| formula | symmetry | theory | L* | a* value | CIELAB b* (+ yellow, − blue) | C*_ab |
|---|---|---|---|---|---|---|
| hexagonal CuAuO2 | P6_3/mmc | DFT-r2SCAN | 64 | -2 | -3 | 4 |